First-principles data

PBE predicts that ScCuP2 (space group P4/nmm) has a mean density of states in a window of roughly ±0.2 eV centred on E_F of 0.212 states/eV per atom.

PBEsol predicts that LiSc₂Pt (space group #225) has a mean density of states in a window of roughly ±0.2 eV centred on E_F of 0.739 states/eV per atom and an average Fermi velocity of 2.280 10⁵ m/s.

PBEsol gives a Co₂PtAl(110) slab (space group #47) (slab thickness = 8.5 Å) a mean density of states in a window of roughly ±0.2 eV centred on E_F of 1.305 states/eV per atom, a spin polarization near the Fermi level of -65.30 % and a maximum local spin moment of 1.464 μB.

r2SCAN gives a (101̄0) surface slab of MnPdGe (≈10 Å thick, Pd → Ni substitution at the outermost Pd sites) a mean density of states in a window of roughly ±0.2 eV centred on E_F of 0.395 states/eV per atom, a spin polarization near the Fermi level of -6.13 % and a maximum local spin moment of 3.945 μB.

PBE gives the (0001) surface of hcp Ru (space group P63/mmc) (12.9 Å film) a mean density of states in a window of roughly ±0.2 eV centred on E_F of 1.038 states/eV per atom.

PBE gives a MoCoNiSi₆(100) slab (space group #107) (slab thickness = 5.5 Å) (remark: doubtful: the cell's symmetry or starting geometry may have kept it from a lower structure) a mean density of states in a window of roughly ±0.2 eV centred on E_F of 0.486 states/eV per atom.

PBE gives a NiB(001) slab (space group #63) (slab thickness = 8.9 Å) a mean density of states in a window of roughly ±0.2 eV centred on E_F of 0.288 states/eV per atom.

PBE predicts that a hexagonal close-packed La(101̄0) slab (slab thickness = 6.3 Å) has a mean density of states in a window of roughly ±0.2 eV centred on E_F of 2.071 states/eV per atom.

r2SCAN gives a TaNiSi₂(100) slab (space group #31) (slab thickness = 6.1 Å) a mean density of states in a window of roughly ±0.2 eV centred on E_F of 0.523 states/eV per atom.

PBE predicts that a (100) surface slab of CdAl₂ (~7 Å thick ({110} of the parent cubic lattice), outermost Cd replaced by Li) has a mean density of states in a window of roughly ±0.2 eV centred on E_F of 0.444 states/eV per atom.

r2SCAN predicts that the (100) surface of ε-HfH2 (space group I4/mmm) (5.2 Å film) has a mean density of states in a window of roughly ±0.2 eV centred on E_F of 0.304 states/eV per atom.

PBEsol predicts that a PdNiSi₂(010) slab (space group #31) (slab thickness = 10.7 Å) has a mean density of states in a window of roughly ±0.2 eV centred on E_F of 0.338 states/eV per atom.

PBEsol predicts that the (001) surface of TiSe (space group Pnma) (12.3 Å film) has a mean density of states in a window of roughly ±0.2 eV centred on E_F of 1.099 states/eV per atom.

r2SCAN+SOC gives the (001) surface of W2C (space group Pbcn) (10.4 Å film) a mean density of states in a window of roughly ±0.2 eV centred on E_F of 0.580 states/eV per atom.

PBE gives a double perovskite Ba₂CaOsO₆(110) slab (slab thickness = 11.9 Å) (remark: doubtful) a mean density of states in a window of roughly ±0.2 eV centred on E_F of 0.308 states/eV per atom, a spin polarization near the Fermi level of 91.58 % and a maximum local spin moment of 0.946 μB.

r2SCAN gives the (100) surface of WTi5C6 (space group C2/m) (19.2 Å film) a mean density of states in a window of roughly ±0.2 eV centred on E_F of 0.245 states/eV per atom.

r2SCAN gives a (010) film of FeNiB2 (about 7 Å thick (on the ordered crystal's own axes)) a mean density of states in a window of roughly ±0.2 eV centred on E_F of 0.385 states/eV per atom, a spin polarization near the Fermi level of -2.90 % and a maximum local spin moment of 2.284 μB.

PBE gives the (001) surface of eta-AuSn4 (space group Ccce) (6.7 Å film) a mean density of states in a window of roughly ±0.2 eV centred on E_F of 0.558 states/eV per atom.

r2SCAN predicts that Ga₂Al₃ (space group #12) has a mean density of states in a window of roughly ±0.2 eV centred on E_F of 0.376 states/eV per atom.

PBE+D3(BJ) gives Sr2CuO2I2 (space group I4/mmm) (remark: doubtful) a mean density of states in a window of roughly ±0.2 eV centred on E_F of 0.150 states/eV per atom.

r2SCAN gives HfPtGe₂ (space group #31) a mean density of states in a window of roughly ±0.2 eV centred on E_F of 0.337 states/eV per atom.

PBE predicts that a rocksalt LaSb(001) slab (space group #225) (slab thickness = 6.5 Å) (remark: doubtful) has a mean density of states in a window of roughly ±0.2 eV centred on E_F of 0.071 states/eV per atom.

PBE gives a NiAgAl₂(010) slab (space group #12) (slab thickness = 5.7 Å) a mean density of states in a window of roughly ±0.2 eV centred on E_F of 0.560 states/eV per atom.

PBE gives a Mo₆C₅(110) slab (space group #12) (slab thickness = 4.4 Å) a mean density of states in a window of roughly ±0.2 eV centred on E_F of 0.816 states/eV per atom.

PBEsol gives a rocksalt TiN(110) slab (slab thickness = 5.9 Å) a mean density of states in a window of roughly ±0.2 eV centred on E_F of 0.517 states/eV per atom.

AM05 gives TaWC (space group P3m1) a mean density of states in a window of roughly ±0.2 eV centred on E_F of 0.326 states/eV per atom and an average Fermi velocity of 6.719 10⁵ m/s.

PBE predicts that a sheet of TiSn2Se6 (space group R-3) (2 layers) (remark: doubtful) has a mean density of states in a window of roughly ±0.2 eV centred on E_F of 0.271 states/eV per atom.

r2SCAN gives a 2D sheet of B₂CTe (space group #156) (1-layer-thick film) (remark: doubtful: differences from other cells or methods may come from unequal k-meshes, smearings or other settings) a mean density of states in a window of roughly ±0.2 eV centred on E_F of 0.239 states/eV per atom.

PBEsol gives ZnAl₂ (space group #71) a mean density of states in a window of roughly ±0.2 eV centred on E_F of 0.373 states/eV per atom.

LDA gives a (100) film of FeCoNi (about 12 Å thick ({0001} on the underlying hexagonal axes), with Mn for the outermost Co) (remark: doubtful) a mean density of states in a window of roughly ±0.2 eV centred on E_F of 1.489 states/eV per atom, a spin polarization near the Fermi level of -7.87 % and a maximum local spin moment of 1.327 μB.

PBEsol predicts that a (001) surface slab of NiGe (~9 Å thick) (remark: doubtful) has a mean density of states in a window of roughly ±0.2 eV centred on E_F of 0.488 states/eV per atom.

PBE gives a TiHfCN(112̄0) slab (space group #160) (slab thickness = 4.7 Å) a mean density of states in a window of roughly ±0.2 eV centred on E_F of 0.334 states/eV per atom.